Computed values

Calculations on a configurationally random alloy of VNbO₅ (space group C2/c) with r2SCAN yield a mixing energy of 14.6 meV atom⁻¹, a symmetric Margules parameter W of 0.205 eV per shared site, a crystal density of 4.75 g/cm3 and a relative excess volume V^E/V_Vegard of 0.7 %.

With r2SCAN, we obtain for a random alloy of Lu2RuSnO7 (space group Fd-3m) a mixing energy of 8.2 meV atom⁻¹, a symmetric Margules parameter W of 0.180 eV per shared site, a net spin magnetization of 0.00 μB per atom, a crystal density of 8.60 g/cm3 and a relative excess volume V^E/V_Vegard of 0.0 %.

Calculations on a configurationally random alloy of In₁.₂₅Gd₀.₇₅O₃ (space group Ia3̄) with r2SCAN yield a mixing energy of 43.9 meV atom⁻¹, a symmetric Margules parameter W of 0.468 eV per shared site, a crystal density of 7.29 g/cm3 and a relative excess volume V^E/V_Vegard of 0.3 %.

Calculations on a configurationally random alloy of Cr₀.₅Mn₀.₅Au₄ (space group I4/m) with r2SCAN yield a mixing energy of 7.5 meV atom⁻¹, a symmetric Margules parameter W of 0.150 eV per shared site, a net spin magnetization of 0.84 μB per atom, a crystal density of 16.37 g/cm3 and a relative excess volume V^E/V_Vegard of 0.1 %.

With r2SCAN, we obtain for a configurationally random alloy of FeAl₀.₇₃₃Si₀.₂₆₇ (space group P4/mmm) a mixing energy of 1.9 meV atom⁻¹, a symmetric Margules parameter W of 0.019 eV per shared site, a net spin magnetization of 0.00 μB per atom, a crystal density of 5.97 g/cm3 and a relative excess volume V^E/V_Vegard of -3.2 %.

Calculations on a configurationally random alloy of Zn₀.₈₅₇Sn₀.₁₄₃Se (space group F4̄3m) with r2SCAN (remark: The cell didn't keep the structure that is given, since its atoms moved up to 1.5 Å from their sites, so its values are those of a distorted form) yield a mixing energy of 29.5 meV atom⁻¹, a symmetric Margules parameter W of 0.481 eV per shared site, a crystal density of 5.26 g/cm3 and a relative excess volume V^E/V_Vegard of -2.3 %.

Calculations on a configurationally random alloy of Ir₀.₂₅Rh₀.₇₅Ge (space group Pnma) with r2SCAN yield a mixing energy of -4.4 meV atom⁻¹, a symmetric Margules parameter W of -0.047 eV per shared site, a crystal density of 10.79 g/cm3 and a relative excess volume V^E/V_Vegard of -0.2 %.

Calculations on a configurationally random alloy of Ti₀.₅V₀.₅Au₄ (space group I4/m) with r2SCAN yield a mixing energy of -0.6 meV atom⁻¹, a symmetric Margules parameter W of -0.012 eV per shared site, a crystal density of 16.38 g/cm3 and a relative excess volume V^E/V_Vegard of -0.2 %.

With r2SCAN+rVV10, we obtain for a random alloy of InP0.756Sb0.244 (space group F-43m) a mixing energy of 28.8 meV atom⁻¹, a symmetric Margules parameter W of 0.312 eV per shared site, a crystal density of 5.08 g/cm3 and a relative excess volume V^E/V_Vegard of -0.3 %.

With r2SCAN, we obtain for a configurationally random alloy of Mn₅Si₁.₅Ge₁.₅ (space group P6₃/mcm) a mixing energy of 7.1 meV atom⁻¹, a symmetric Margules parameter W of 0.075 eV per shared site, a net spin magnetization of 1.82 μB per atom, a crystal density of 6.65 g/cm3 and a relative excess volume V^E/V_Vegard of -0.2 %.

With r2SCAN, we obtain for a configurationally random alloy of PdGe₀.₅Si₀.₅ (space group Pnma) a mixing energy of 4.7 meV atom⁻¹, a symmetric Margules parameter W of 0.038 eV per shared site, a crystal density of 8.42 g/cm3 and a relative excess volume V^E/V_Vegard of 0.1 %.

With r2SCAN, we obtain for a random alloy of CuBS1.5Se0.5 (space group I-42d) a mixing energy of 10.1 meV atom⁻¹, a symmetric Margules parameter W of 0.108 eV per shared site, a crystal density of 4.56 g/cm3 and a relative excess volume V^E/V_Vegard of 0.0 %.